At the r2SCAN+rVV10 level, a Si dangling bond (backed by two Ge and one O) near the interface of HfO2/SiO2 on Si0.75Ge0.25(001) strained to Si (0.4 Å into the Si0.75Ge0.25 from interface 4, the lower (001) face of Si0.75Ge0.25 against SiO2, total charge 0, reaction: Si-H + HF → Si-F + H2) (remark: one path at one site in one model; the products have a lower arrangement; not checked against measurements) shows an E$_{TS}$ − E$_{FS}$ of 2.46 eV and an energy difference between final and initial states, E$_{f}$ − E$_{i}$ of -0.51 eV.